InGaZnO4 in R3m, -0.8% biaxial strain in the (0001) plane by PET-OMat-S+D3(BJ) (machine-learned potential) -> atomic volume 11.9 Å3/atom
ZrGeSi2O8 in C2/m by AM05 -> harmonic average of the effective mass of holes over crystal directions 1.499 mₑ
hexagonal Ba₆EuF₁₂Cl₂ in P6̄, No. 174 by PBE+U -> maximum local spin moment 6.740 μ_B
trigonal Sn₄C₉Si₃ in P3m1, No. 156 by DFT-LDA -> average DOS within approximately ±0.4 eV of the Fermi level 0.100 states/eV per atom
hexagonal Cu₂NiSe₃ in P6̄m2, No. 187, under 6 GPa by DFT (PBE) (remark: doubtful) -> average DOS within approximately ±0.4 eV of the Fermi level 0.624 states/eV per atom, degree of spin polarisation around EF -11.26 %
monoclinic GeSi₅N₈ in Pm, No. 6, ε_biax = +2.4% in the (010) plane, all other strains zero by DFT-LDA (remark: doubtful) -> harmonic average of the effective mass of holes over crystal directions 1.380 mₑ, energy relative to the unstrained structure 21.33 meV per atom
hexagonal Ca₂PBr in P6̄m2, No. 187 by DFT (PBEsol) -> G_VRH 11.53 GPa, isotropic Young's modulus in the Voigt–Reuss–Hill (VRH) scheme 31.33 GPa, elastic modulus C11 46.76 GPa, elastic modulus C12 41.87 GPa, elastic modulus C13 9.39 GPa
rhombohedral MgBi₂TiO₆ in R3̄, No. 148, +1.5% isotropic strain within the (0001) plane by DFT (PBEsol) -> ε⊥ (normal to the (0001) plane) -0.688 %